First-principles data

At the HSE06 ΔSCF on r2SCAN geometries level, a substitutional nitrogen impurity at the oxygen site adjacent to a substitutional carbon impurity at the oxygen site in monoclinic HZO (No. 7) (polar orthorhombic phase, Hf and Zr in alternate (001) planes, charge +3, on the O site with 2 Hf at 2.04 to 2.13 Å and 1 Zr at 2.17 Å and the O site with 2 Hf at 2.13 to 2.25 Å and 2 Zr at 2.13 to 2.26 Å, atom: C with 1 N at 1.31 Å, 1 O at 1.38 Å, 2 Hf at 2.32 to 2.57 Å and 1 Zr at 2.50 Å, part of the defect) (remark: such values missed their lab check) shows a core-level C 1s binding-energy shift (relative to C on O's site at charge -2) of 7.86 eV.
According to r2SCAN+rVV10, hydroxylated monoclinic ZrO₂ (1̄11) surface with 4.5 bridging OH/nm², after uptake of 0.8 HF/nm² (1.33 nm² supercell) (remark: a rebuilt layer, which a real surface needn't reach) has a number of broken back bonds in the cell of 1.
At the B2GP-PLYP-D3(BJ)//ωB97X-D3(BJ) level, the reaction TiHCl₃(g) + e⁻ → TiHCl₂⁺(g) + Cl(g) + 2e⁻ (remark: not checked against measurements; a ground state's spin is unsure) shows a thermochemical threshold energy at 0 K of 12.85 eV.
At the PBEsol on HSE06 geometries level, C on Al's site in wurtzite AlN (P63mc) (charge 0, spin 1/2, about Cs symmetry, nucleus: Al with 4 N at 1.87 to 2.03 Å, 3.15 Å from the atom with the most spin) (remark: the isotropic part lacks core polarization) shows an isotropic ²⁷Al hyperfine coupling a of 96.3 MHz and an axial ²⁷Al hyperfine coupling b (A∥ = a + 2b) of 4.77 MHz.
According to DFT-r2SCAN, Pd migration by the interstitial mechanism in β-Ga2O3 (C2/m) (path: the lowest for long-range travel along one line, charge 0) (remark: not checked against measurements) has a lowest principal value of the saddle's elastic dipole less the ground state's orientation average (positive if it expands the crystal) of -2.2 eV, a middle principal value of the saddle's elastic dipole less the ground state's orientation average (positive if it expands the crystal) of -2.2 eV and a highest principal value of the saddle's elastic dipole less the ground state's orientation average (positive if it expands the crystal) of 0.6 eV.
At the harmonic transition-state theory on r2SCAN+rVV10//rev-vdW-DF2 level, the elementary step Mo(NH₃)Cl₂* → Mo(NH₃)Cl* + Cl* on β-Mo₂N(001) (Mo/N termination) (remark: the same calculation in rev-vdW-DF2 missed its lab check on barriers) shows a log10 of the forward rate constant in s⁻¹ (200 °C) of 8.8, a log10 of the forward rate constant in s⁻¹ (300 °C) of 9.5, a log10 of the forward rate constant in s⁻¹ (400 °C) of 10.1 and a log10 of the backward rate constant in s⁻¹ (300 °C, per site at unit coverages) of 12.2.
At the ωB97M-V/SMD//B3LYP-D4 level, the aqueous-phase reaction between NH₂OH and Si(OH)₂(OSiH₃)₂ forming Si(OH)₂(ONH₂)(OSiH₃) and SiH₃(OH) (purely implicit solvation in pure water, undissociated molecules at 1 M) (remark: checked against only a few measurements) shows a Gibbs energy of reaction at 25 °C of 19.2 kJ/mol and an electronic energy of reaction of 18.5 kJ/mol.
At the r2SCAN+rVV10 level, a surface Ru atom (bonded to 9 Ru, and to Cl and Mo of the adsorbate; 0.1 Å above the adsorbate-free surface's top heavy atom) beside the adsorbed product of the step MoO2Cl2 → MoOCl2* + O* on bare Ru(0001) (coverage 0.99 per nm²) (remark: the product may have lower forms) shows a shortest bond length Ru-Ru of 2.63 Å, a longest bond length Ru-Ru of 2.85 Å, a bond length Ru-Cl (to the adsorbate) of 2.42 Å and a bond length Ru-Mo (to the adsorbate) of 2.69 Å.
According to ωB97M-V//r2SCAN+rVV10, the reaction O-H* + HfCp(NMe2)3 → O-Hf(NMe2)3* + CpH (HfCp(NMe2)3 = (cyclopentadienyl)tris(dimethylamido)hafnium) on non-crystalline SiO₂ with 4.1 surface OH groups per square nanometer (surface cell area 1.45 nm²) (remark: not checked against measurements; includes a surface proton's move; one patch of a glass that a learned potential made; the slab has a lower form) has a reaction energy (from the separated reactants to the adsorbed products) of -1.21 eV, a reaction energy (from the separated reactants to the separated products) of -0.73 eV and a desorption energy of the gaseous product of 0.48 eV.
At the HSE06 ΔSCF on r2SCAN geometries level, a Zn atom (with a share of the trapped electrons; neighbours O at 1.97, 1.98 and 2.12 Å; nearest metal Ga at 2.33 Å; 3.91 Å from the defect) at interstitial H (charge -1; as a hydroxyl; nearest metals In at 2.6 Å, In at 2.6 Å, In at 3.2 Å, Ga at 3.3 Å and Zn at 3.7 Å) in amorphous InGaZnO_x (In/Ga/Zn molar ratio 3/1/1) (remark: not checked against measurements; a learned potential made the glass; metals trap two of the electrons, and in HSE06 such forms are almost never as stable as charge +1; without the cell's charged background, about 0.2 eV higher per unit of positive charge) shows a core-level Zn 2p binding-energy shift (relative to its element's mean in the defect-free film) of -0.18 eV.
At the HSE06 on r2SCAN geometries level, an In atom (neighbours O at 2.05, 2.15, 2.15, 2.26, 2.31 and 2.36 Å; nearest metal Zn at 3.02 Å; 5.19 Å from the defect) at an O vacancy (charge +1; the missing O was bonded to 1 In and 2 Zn; nearest metals Zn at 1.9 Å, In at 2.0 Å, Zn at 2.4 Å, Zn at 2.8 Å and In at 3.4 Å) in amorphous InGaZnO_x (In/Ga/Zn molar ratio 1/1/2) (remark: a learned potential made the glass; this form is never the stable one in HSE06) shows a net s spin on the atom (in its PAW sphere) of 0.005 electrons, a net p spin on the atom (in its PAW sphere) of 0.002 electrons and a net d spin on the atom (in its PAW sphere) of 0.001 electrons.
According to r2SCAN ΔSCF, an O atom (neighbours In at 2.10 Å (which has 6 O), In at 2.12 Å (6 O), In at 2.17 Å (6 O), In at 2.21 Å (5 O)) in am-In₂O₃ (non-defective cell, melt-quench realization 1) (remark: not checked against measurements; a learned potential made the glass) has a core-level O 1s binding-energy shift (relative to its element's mean in the defect-free film) of 0.51 eV.
At the r2SCAN+rVV10 level, the etch step (*Si)(*SiF)SiF2 + HF(g) → (*Si)SiF3 + *SiHF (HF breaking the Si-Si chain bond; once the site has reacted with 1 F2) on Si(110), with one F on each top Si atom (1.25 nm² cell) shows a length of the new Si-F bond in the product of 1.58 Å and a length of the new Si-H bond in the product of 1.48 Å.
According to HSE06 ΔSCF, an O atom (bonded to 2 Si at 1.61 Å with an angle of 149°; 3.2 Å from the defect's centre; 0.8 Å into the amorphous SiO2 from the interface) at a Si dangling bond (backed by two Si and one Ge, a model of the Pb1 centre) (charge 0; spin moment 1 μB; 1.0 Å into the Si0.75Ge0.25 from the interface) in a stack of SiO₂/Si₀.₇₅Ge₀.₂₅(001) stack with the Si₀.₇₅Ge₀.₂₅ coherently strained to silicon (remark: atoms' shifts narrowly missed their lab check; one small model of the interface; the alloy is an ordered stand-in; the mean of any spin-split line) has a core-level O 1s binding-energy shift (relative to the same atom without the defect) of -0.04 eV.
According to r2SCAN+rVV10//rev-vdW-DF2, RhCp(CO)2 adsorbed on Rh(111) precovered with 5.7 CO per nm² (supercell area of 1.57 nm²) (remark: the same calculation in rev-vdW-DF2 missed its lab check on clean surfaces; the slab's lower magnetic state isn't used) has an adsorption energy (negative if bound) of -3.92 eV.
At the RPBE//rev-vdW-DF2 level, the reaction of adsorbed SiI with adsorbed H to give adsorbed HI and adsorbed Si on the Si-terminated (112) surface of tetragonal MoSi₂ (remark: the surface itself rearranges; only an estimate, as no saddle converged) shows an activation barrier from the separately adsorbed reactants of 1.40 eV.